Simulation summary

Task: estimate the r2SCAN on r2SCAN+rVV10 geometries result for a surface Si atom (bonded to 2 Si and Ge, and to Al of the adsorbate; level with the adsorbate-free surface's top heavy atom) beside the adsorbed product of the step Si-H* + AlMe2(OiPr) → Si-AlMe(OiPr)* + CH4 on Si0.5Ge0.5(100)-(2×1), with one H on each dimer atom (coverage 0.82 per nm²) (remark: one random arrangement of the alloy; the product may have lower forms).
Answer: Si Bader charge (ground state) -0.43 e and q_Bader(Si) with the core hole (hole charge included) -1.39 e

Task: estimate the r2SCAN on r2SCAN+rVV10 geometries result for a surface Si atom (bonded to 3 Si, and to C of the adsorbate; 2.0 Å below the adsorbate-free surface's top heavy atom) beside reacted CF2 (turned into CClF2 (with Cl from the slab, on Si)) on chlorine-terminated silicon (111) with one chlorine atom on each outermost silicon atom (coverage 0.87 per nm²) (remark: other products may be lower).
Answer: Si Bader charge (ground state) 0.57 e and q_Bader(Si) with the core hole (hole charge included) -0.77 e

Task: estimate the r²SCAN result for C on P's site next to Si on In's site in zinc-blende InP (F-43m) (charge 0, atom: Si with 1 C at 1.87 Å and 3 P at 2.35 Å, part of the defect).
Answer: net Bader charge on Si in the ground state 2.03 e

Task: estimate the r2SCAN on r2SCAN+rVV10 geometries result for a Si atom (bonded to 3 H and Si; 2.2 Å above the adsorbate-free surface's top heavy atom) of intact adsorbed Si2H6 on fluorinated monoclinic HfO2(-111), with 18.3 F per nm² (coverage 0.76 per nm²) (remark: the surface is metastable, as it has a lower form).
Answer: Si Bader charge (ground state) 2.21 e, q_Bader(Si) with the core hole (hole charge included) 0.82 e and change in adsorbate Bader electron population from the ground state to the core-hole state (overestimates electron transfer) 0.07